Compound & Space group & experiment & Method & Cell length a [Å] & Density [g/cm^3] & Average nearest-neighbor distance [Å] & Closest interatomic contact involving iridium [Å] \\
\hline
A15 Ti3Ir & Pm-3n & a = 5.012 Å (A15) & DFT (r2SCAN) & 4.995 & 8.947 & 2.571 & 2.793 \\